Calculated properties

- low-density amorphous InGaZnO4 (5.53 g/cm³), O atom (neighbours Ga at 1.85 Å (which has 4 O), Zn at 1.92 Å (4 O), In at 2.14 Å (5 O), Zn at 2.42 Å (3 O); 2.54 Å from the defect) at an O vacancy (charge 0; the missing O was bonded to 1 Ga and 2 Zn; nearest metals Zn at 1.7 Å, Ga at 1.9 Å, Zn at 2.5 Å, Zn at 3.3 Å and Ga at 3.8 Å): HSE06 on r2SCAN geometries (remark: such values missed their lab check; a learned potential made the glass; it may ionize in a larger cell) quadrupole coupling C_Q of ¹⁷O 4.08 MHz, field-gradient asymmetry η 0.59